First-principles data

According to r2SCAN meta-GGA, PdZr6N4 (Cmcm) has a lightness in the CIE L*a*b* color space of 81, a CIELAB a* (+ red, − green) of -1, a b* coordinate in CIELAB colour space of 9 and a chroma C* of 9.
At the r2SCAN+rVV10 shifted to the HSE06 gap level, BaSe2 (I4_1/amd) shows a long-wavelength index of refraction of 2.45, an electronic contribution to the dielectric constant of 6.00, an index of refraction at 589 nm of 2.83, a Δn (long-wavelength limit) of 0.556, a birefringence at 589 nm of 0.600 and a threshold energy for direct absorption of 1 per micrometer of 2.11 eV.
At the r2SCAN meta-GGA level, SrCaAl4O8 (Imm2) shows an electron effective mass m_e* along the b direction of 0.41 m₀, a conduction-band effective mass along c of 0.43 m₀ and an effective mass of electrons along the crystallographic a axis of 0.45 m₀.
According to r2SCAN+U, Cu5FeO8 (F-43m) has a main component V_zz of the EFG tensor at Fe of 0.00 ×10²¹ V/m².